1. Ca₂Al₄SeS₇ [Pm]: DFT-LDA orientationally averaged effective hole mass (harmonic average) 0.730 m_0
2. ordered ZnSe₀.₄Te₀.₆ [I4̄m2]: PBEsol+D3(BJ) orientationally averaged effective hole mass (harmonic average) 0.206 m_0
3. magnesium molybdate [I4₁/a]: DFT (PBEsol) (remark: doubtful) orientationally averaged effective hole mass (harmonic average) 1.756 m_0
4. Ca₂CdI₆ [C2/m]: rVV10 orientationally averaged effective hole mass (harmonic average) 0.576 m_0, G_VRH 8.30 GPa, Hill-averaged Young's modulus 21.46 GPa, polycrystalline Poisson's ratio ν (Hill average) 0.293
5. PbB₂Se₃S [C2]: DFT-LDA orientationally averaged effective hole mass (harmonic average) 0.394 m_0, formation energy referenced to the I422 phases of PbB₂Se₄ and PbB₂S₄ 2.485 meV per atom
6. ZnSc₂GeN₄ [I4̄]: mBJ (remark: doubtful) orientationally averaged effective hole mass (harmonic average) 3.856 m_0
7. gallium niobate [I4̄m2]: LAK orientationally averaged effective hole mass (harmonic average) 1.433 m_0
8. Cu2FeCl4 [I-42m]: HSE03 orientationally averaged effective hole mass (harmonic average) 2.392 m_0, largest on-site spin moment 3.589 μB